We ran B3LYP-D4/C-PCM with no outer waters on aqueous [Bi(C2H4NO2)(OH)(H2O)3]⁺ (pentagonal pyramidal, singlet, ligand bound by 1 amine N and 1 carboxyl O; ligand, in any protonation state: glycinate) and found that its Bi-O(carboxy) bond length is 2.323 Å, its Bi–N_amine bond distance is 2.431 Å, its Bi–O(hydroxide) bond distance is 2.123 Å, its minimum Bi–O(H2O) bond distance is 2.595 Å and its max. bismuth–water bond length r(Bi–Ow) is 2.725 Å.